Calculated properties

Cd2SnBr6 (C2/m); r2SCAN+D3(BJ); ΔEf: -1.14 eV per atom
RhNiCu4(1 1 0) surface (P4/mmm, no. 123), film 5.4 angstroms in thickness; LDA (remark: doubtful); average DOS within approximately ±0.2 eV of the Fermi level: 1.149 states/eV per atom
LaCoAl6 (P4/mmm); PBEsol; average DOS within approximately ±0.4 eV of the Fermi level: 0.392 states/eV per atom
ScSe2 (P-1, no. 2), 2D form, N = 3 layers; SCAN+rVV10; reciprocal of the direction-averaged inverse hole effective mass: 1.220 m₀